crystal	symmetry	system	functional	result
In3Al2P3As2	Cm, #8	Si at the P position (Si_P) (site 1 of 3), dopant: Si, 11.1%	DFT (r2SCAN)	a 13.65 Å; lattice parameter b 4.090 Å; unit-cell edge length c 10.08 Å; average of the 4 shortest interatomic distances from the doping site 2.543 Å; relative change in mean atomic volume 0.493 %
TaAl	P4/mmm, #123	neutral Ta self-interstitial (Ta_i), 32-site supercell, μ_Ta at the Ta-rich limit	SevenNet-l3i5 (machine-learned potential)	formation enthalpy 3.3 eV